First-principles data

Lu-doped wurtzite GaN with Lu on 33.3% of cation sites, (0001)-oriented film at -2% epitaxial strain, biaxial, one Ga<sub>32</sub>Lu<sub>16</sub>N<sub>48</sub> special quasirandom structure, uniform switching through the hexagonal layered (h-BN-type) phase by DFT (PBEsol) (remark: the same calculation in r2SCAN+rVV10 missed its lab check; real films switch at far lower fields) -> intrinsic coercive field from the path's steepest slope (forward) 34.5 MV/cm, intrinsic coercive field from the path's steepest slope (backward) 36.1 MV/cm
polar orthorhombic (Pca21) Hf0.5Zr0.5O2 with Er on 6.25% of the cation sites and compensating vacancies on 1.56% of the O sites, (111) film at +2% biaxial strain, one quasi-random Hf15Zr15Er2O63 cell, uniform polarization reversal with oxygen crossing the cation planes, through Pbcm by r²SCAN+rVV10 (remark: this method missed its lab check; real films switch at far lower fields) -> intrinsic coercive field from the path's steepest slope (forward) 18.6 MV/cm, intrinsic coercive field from the path's steepest slope (backward) 17.3 MV/cm
B and Y co-doped wurtzite AlN (4.17% and 4.17% of cation sites, respectively), zero external stress, single Al<sub>44</sub>B<sub>2</sub>Y<sub>2</sub>N<sub>48</sub> SQS cell, concerted ferroelectric switching via layered hexagonal geometry by DFT-LDA (remark: the same calculation in r2SCAN+rVV10 missed its lab check; real films switch at far lower fields) -> intrinsic coercive field from the path's steepest slope (forward) 29.3 MV/cm, intrinsic coercive field from the path's steepest slope (backward) 29.7 MV/cm
polar orthorhombic (Pca21) ZrO2 with Ga on 6.25% of the cation sites and compensating vacancies on 1.56% of the O sites, (111) film at +1% biaxial strain, one quasi-random Zr30Ga2O63 cell, uniform polarization reversal with oxygen crossing the cation planes, through Pbcm by DFT-LDA (remark: the same calculation in r2SCAN+rVV10 missed its lab check; real films switch at far lower fields) -> intrinsic coercive field from the path's steepest slope (forward) 15.4 MV/cm, intrinsic coercive field from the path's steepest slope (backward) 15.4 MV/cm
polar orthorhombic (Pca21) Hf<sub>0.5</sub>Zr<sub>0.5</sub>O<sub>2</sub> with Mg on 3.12% of the cation sites and W on 3.12% of the cation sites, unstressed, a single quasi-random Hf<sub>15</sub>Zr<sub>15</sub>MgWO<sub>64</sub> supercell, uniform P reversal in which polar and spacer layers trade places by r²SCAN+rVV10 (remark: this method missed its lab check; another path to the same state is lower; real films switch at far lower fields) -> intrinsic coercive field from the path's steepest slope (forward) 12.5 MV/cm, intrinsic coercive field from the path's steepest slope (backward) 13.2 MV/cm
wurtzite ZnO with Ca on 8.33% of the cation sites, (0001) film at -1% biaxial strain, one quasi-random Zn44Ca4O48 cell, uniform polarization reversal through the layered hexagonal structure by DFT-LDA (remark: the same calculation in r2SCAN+rVV10 missed its lab check; real films switch at far lower fields) -> intrinsic coercive field from the path's steepest slope (forward) 34.3 MV/cm, intrinsic coercive field from the path's steepest slope (backward) 34.1 MV/cm